First-principles data

Q: What does DFT (PBEsol) give for zinc-blende InP (F-43m)?
A: The modulus of rigidity (G) is 32 GPa and the elastic modulus is 83 GPa.
As measured, InP (F-43m) has a shear modulus of 34 GPa and a Young's modulus of 86 GPa.

Q: What does r2SCAN meta-GGA give for Sn₅Zn₂Cd₃Cu₁₀S₂₀ (C2)?
A: The modulus of rigidity (G) is 28 GPa and the elastic modulus is 74 GPa.

Q: What does r2SCAN meta-GGA give for Au₃RbSe₂ (P-3m1)?
A: The modulus of rigidity (G) is 6 GPa and the elastic modulus is 15 GPa.

Task: estimate the r2SCAN meta-GGA result for Cu2GeTe3 (Imm2).
Answer: modulus of rigidity (G) 25 GPa and elastic modulus 66 GPa

Q: What does r2SCAN meta-GGA give for Ga₃O₃N (Imm2)?
A: The modulus of rigidity (G) is 103 GPa and the elastic modulus is 266 GPa.

Q: What does r2SCAN+U give for Ir₈SnNi₇La₁₆O₄₈ (P-1)?
A: The modulus of rigidity (G) is 56 GPa and the elastic modulus is 151 GPa.

Task: estimate the r2SCAN meta-GGA result for LuAgRb₂F₆ (I4/m).
Answer: modulus of rigidity (G) 7 GPa and elastic modulus 20 GPa

Task: estimate the r2SCAN+rVV10 result for YbAuSn (P-6m2).
Answer: modulus of rigidity (G) 40 GPa and elastic modulus 103 GPa

Q: What does r2SCAN+rVV10 give for Sn₈Zn₃Cd₄CrSb₁₆ (I-4)?
A: The modulus of rigidity (G) is 18 GPa and the elastic modulus is 47 GPa.

Task: estimate the r2SCAN+U result for SnCo₇Sr₁₆Te₈O₄₈ (P-1).
Answer: modulus of rigidity (G) 60 GPa and elastic modulus 157 GPa

Q: What does r2SCAN meta-GGA give for Ir₆DyB₄ (P6/mmm)?
A: The modulus of rigidity (G) is 132 GPa and the elastic modulus is 337 GPa.

Q: What does r2SCAN meta-GGA give for Bi₂Pt₃Se₂ (C2/m)?
A: The modulus of rigidity (G) is 14 GPa and the elastic modulus is 40 GPa.